DFT results

added Co atom in a-GeO2, in the 0 charge state, mean over the most stable site of each cell by DFT (r2SCAN) (remark: this method missed its lab check; a learned potential made the glass) → distance from Co to its nearest atom 1.85 Å
added Co atom in a-Hf2Si2O5N2, in the +1 charge state, mean over the most stable site of each cell by DFT (r2SCAN) (remark: this method missed its lab check; a learned potential made the glass) → distance from Co to its nearest atom 2.00 Å
sp²-bonded a-BN with one extra Co atom, in the 0 charge state, mean over the most stable site of each cell by DFT (r2SCAN) (remark: this method missed its lab check; the glass is a bond-switching model; charge or spin leaves the guest in some cells; an electronic state is unsure) → distance from Co to its nearest atom 1.93 Å
added Co atom in a-HfAl2O5, in the +1 charge state, mean over the most stable site of each cell by DFT (r2SCAN) (remark: this method missed its lab check; a learned potential made the glass) → distance from Co to its nearest atom 1.96 Å
an extra Co atom in amorphous GeSe, charge +3, mean over cells' lowest sites by DFT (r2SCAN) (remark: this method missed its lab check; a learned potential made the glass) → distance from Co to its nearest atom 2.28 Å
extra Co atom in phosphosilicate glass with one P to eight Si, in the +2 charge state, mean over the most stable site of each cell by DFT (r2SCAN) (remark: this method missed its lab check; the glass is a bond-switching model) → distance from Co to its nearest atom 1.92 Å